| Compound | Symmetry | Method | Result | experiment |
|---|---|---|---|---|
| AgInTe2 | I-42d | HSE06 | calculated lowest direct bandgap 0.99 eV; mass density 5.80 g cm⁻³; formation energy with respect to competing phases -63 meV atom⁻¹ | smallest direct gap = 1.12 eV (300 K, absorption), density = 6.05 g/cm³ (chalcopyrite, 298 K) |
| Ca2PdH5 | I4mm | r²SCAN+rVV10 | mass density 3.63 g cm⁻³; formation energy with respect to competing phases 55 meV atom⁻¹; cohesive energy 3.14 eV atom⁻¹; density of states at the Fermi level 0.09 per eV per atom | - |
| SnPSeS2 | Pc | HSE06 | calculated electronic band gap 2.3 eV | - |
| Ba2ScHO3 | P4/nmm, tetragonal | DD-r²SCANH with spin-orbit coupling | difference between the lowest direct and fundamental band gaps (E_dir − Eg) in DD-r2SCANH 0.17 eV | - |
| RbGeBrF3 | P1, triclinic | r2SCAN | net magnetic moment μ 0.0 μB per atom | - |
| gallium niobium fluoride (GaNbF6) | R-3, rhombohedral | r²SCAN+D4 | net magnetic moment μ 0.0 μB per atom | - |
| zircon-type ScAsO4 | - | HSE06 | calculated electronic band gap 6.0 eV | - |
| CsLuCdTe3 | Cmcm | r²SCAN+rVV10 | effective mass of electrons 0.46 m₀ | - |